With AFQMC, we obtain for SrO (strontium oxide) (#194) a cohesive energy (E_coh) of 5.115 eV/atom. When SrO (Fm-3m) is measured, the cohesive energy is 240 kcal/mol.